Calculated properties

Calculations on HfPtSnTe6 (P3m1, trigonal) (at 4.5 GPa) with HSEsol yield a density of states N(E) averaged over approximately E_F ± 0.2 eV of 0.257 states/eV per atom.

Calculations on C2Pd6Si (P-6, hexagonal) (on the lattice of Ti6SiC2) with MS-B86bl yield a density of states N(E) averaged over approximately E_F ± 0.2 eV of 0.264 states/eV per atom.

Calculations on N4Sc2Ti3 (P-3m1, trigonal) (+2% biaxial strain in the (0001) plane) with DFT (PBEsol) yield a density of states N(E) averaged over approximately E_F ± 0.2 eV of 0.474 states/eV per atom, a strain energy per atom of 12.52 meV atom⁻¹ and a mean in-plane normal stress in the tension-positive convention of 9.197 GPa.

With MS-B86bl, we obtain for Ir3Ru (Pm-3m, cubic) (on the lattice of FeIr3) a density of states N(E) averaged over approximately E_F ± 0.2 eV of 0.872 states/eV per atom.

With r2SCAN-L, we obtain for Al4Au3GeLa2 (P-4m2, tetragonal) a density of states N(E) averaged over approximately E_F ± 0.2 eV of 0.389 states/eV per atom.

Calculations on 2H-TaSe2 (P63/mmc) (-3% uniaxial strain along [11-20], other dimensions held) with OFR2 yield a density of states N(E) averaged over approximately E_F ± 0.2 eV of 0.800 states/eV per atom.

With DFT (PBEsol), we obtain for VNi5Cu2 (I4/mmm) (+2.4% biaxial strain in the (001) plane) a density of states N(E) averaged over approximately E_F ± 0.2 eV of 0.643 states/eV per atom, a strain energy per atom of 7.371 meV atom⁻¹ and a mean in-plane normal stress in the tension-positive convention of 4.421 GPa.

Calculations on Heusler Ru2SnZr with optB86b-vdW yield a density of states N(E) averaged over approximately E_F ± 0.2 eV of 0.118 states/eV per atom, an arithmetic mean of the Voigt and Reuss shear moduli of 106.3 GPa, a Hill Young's modulus E_H of 272.1 GPa, an elastic tensor component C11 of 349.2 GPa, an elastic tensor component C12 of 134.6 GPa and an elastic tensor component C44 of 105.6 GPa.

Calculations on AsCu2NaSe4 (P-42m, tetragonal) with hybrid DFT (HSE06) yield a density of states N(E) averaged over approximately E_F ± 0.2 eV of 0.211 states/eV per atom.

With BEEF-vdW, we obtain for Ca3Zn (Cmcm) a density of states N(E) averaged over approximately E_F ± 0.2 eV of 1.119 states/eV per atom.

Calculations on Ir2NiCuAl6 (Amm2) (at 5 GPa) with WC yield a density of states N(E) averaged over approximately E_F ± 0.2 eV of 0.329 states/eV per atom.

Calculations on MgPd5Cd2 (I4/mmm) with hybrid DFT (HSE06) yield a density of states N(E) averaged over approximately E_F ± 0.2 eV of 0.176 states/eV per atom.

With MS-B86bl, we obtain for Bi4Ta3 (I4/mmm, tetragonal) a density of states N(E) averaged over approximately E_F ± 0.2 eV of 0.884 states/eV per atom.

With BEEF-vdW, we obtain for Al2Nb5W (P-4m2, tetragonal) (on the lattice of WMo5Al2) a density of states N(E) averaged over approximately E_F ± 0.2 eV of 1.186 states/eV per atom.

Calculations on HfMoSi3C5 (P3m1) with DFT (r2SCAN) (remark: doubtful: the average over energy may be far from the value at the Fermi level itself, and can even change the other way) yield a density of states N(E) averaged over approximately E_F ± 0.2 eV of 0.344 states/eV per atom.

Calculations on B11 AgTi (+0.8% uniaxial strain along [110]) with hybrid DFT (HSE06) yield a density of states N(E) averaged over approximately E_F ± 0.2 eV of 0.280 states/eV per atom, a strain energy per atom of 0.236 meV atom⁻¹ and a σ (uniaxial, tension positive) of 0.636 GPa.

With rVV10, we obtain for MnSiZn (P4/nmm, tetragonal) (remark: not the ground state) a density of states N(E) averaged over approximately E_F ± 0.2 eV of 0.520 states/eV per atom, a near-E_F spin polarization of -8.20 % and a maximum spin magnetic moment on a single atom of 1.737 μ_B.

Calculations on Li6Pd (R-3m, rhombohedral) with DFT (PBEsol) yield a density of states N(E) averaged over approximately E_F ± 0.2 eV of 0.366 states/eV per atom.

With DFT (LDA), we obtain for CsCl-type CdO (at 3 GPa) a density of states N(E) averaged over approximately E_F ± 0.2 eV of 0.235 states/eV per atom and an average electron speed at the Fermi level of 1.668 10⁵ m/s.

Calculations on ZrCoZn5 (P4/mmm) (-2.4% biaxial strain in the (001) plane, other dimensions held) with SCAN+rVV10 yield a density of states N(E) averaged over approximately E_F ± 0.2 eV of 0.614 states/eV per atom.

With TM, we obtain for Au3Ca2In2Pd (P3m1, trigonal) (+2% biaxial strain in the (0001) plane, other dimensions held) a density of states N(E) averaged over approximately E_F ± 0.2 eV of 0.486 states/eV per atom.

With SCAN, we obtain for V2RhCo (P4/mmm) (on the lattice of V2RhPt) a density of states N(E) averaged over approximately E_F ± 0.2 eV of 1.236 states/eV per atom and an average electron speed at the Fermi level of 3.265 10⁵ m/s.

Calculations on Ga3La2Ni4Zn (P-4m2, tetragonal) (-1.2% uniaxial strain along [110]) with DFT (r2SCAN) yield a density of states N(E) averaged over approximately E_F ± 0.2 eV of 0.769 states/eV per atom and a σ (uniaxial, tension positive) of 0.059 GPa.

With DFT (LDA), we obtain for Hf2NbSb (Ama2, orthorhombic) a density of states N(E) averaged over approximately E_F ± 0.2 eV of 1.187 states/eV per atom.

With DFT (r2SCAN), we obtain for Ba2NiP2 (I4/mmm, tetragonal) (at 3 GPa) (remark: doubtful: the average over energy may be far from the value at the Fermi level itself, and can even change the other way) a density of states N(E) averaged over approximately E_F ± 0.2 eV of 0.337 states/eV per atom.

With hybrid DFT (HSE06), we obtain for TiAuAl (P63/mmc) a density of states N(E) averaged over approximately E_F ± 0.2 eV of 0.580 states/eV per atom.

With DFT (PBEsol), we obtain for Co3Pd2Ru2 (C2/m, monoclinic) a density of states N(E) averaged over approximately E_F ± 0.2 eV of 1.326 states/eV per atom, a near-E_F spin polarization of -18.01 % and a maximum spin magnetic moment on a single atom of 1.704 μ_B.

Calculations on FeSn4 (P4/mcc) with WC (remark: doubtful) yield a density of states N(E) averaged over approximately E_F ± 0.2 eV of 0.439 states/eV per atom.

With OFR2, we obtain for MoCr3Al2C2 (P3m1) (+0.5% biaxial strain in the (10-10) plane) a density of states N(E) averaged over approximately E_F ± 0.2 eV of 0.749 states/eV per atom.

With hybrid DFT (HSE06), we obtain for IrSn2 (Fm-3m) (+1.6% biaxial strain in the (001) plane, other dimensions held) a density of states N(E) averaged over approximately E_F ± 0.2 eV of 0.368 states/eV per atom and an average electron speed at the Fermi level of 8.667 10⁵ m/s.

With hybrid DFT (HSE06), we obtain for PSc (P63/mmc, hexagonal) a density of states N(E) averaged over approximately E_F ± 0.2 eV of 0.085 states/eV per atom.

With hybrid DFT (HSE06), we obtain for NbV2Si (Ama2) (+1% biaxial strain in the (100) plane, other dimensions held) a density of states N(E) averaged over approximately E_F ± 0.2 eV of 0.810 states/eV per atom, a strain energy per atom of 4.058 meV atom⁻¹ and a mean in-plane normal stress in the tension-positive convention of 4.401 GPa.